clean α-Al2O3(0001) surface, ordered monolayer of the thiol C11H24S (R-SH → RS* + H*, R = undecyl, H* on a surface anion), 5.11 molecules per square nanometre, with 1 in the computational cell
functional: BEEF-vdW on rev-vdW-DF2 geometries
remark: not checked against measurements
ΔE_rxn per molecule (vs uncoated surface + gas, negative if favourable): -1.85 eV

adsorbate-free Ru(0001) surface, ordered monolayer of the phosphonic acid C8H19O3P (R-PO(OH)2 → RPO3H* + ½ H2, R = octyl), 3.17 molecules per square nanometre, with 1 in the computational cell
functional: optB88-vdW on rev-vdW-DF2 geometries
remark: not checked against measurements
ΔE_rxn per molecule (vs uncoated surface + gas, negative if favourable): -2.88 eV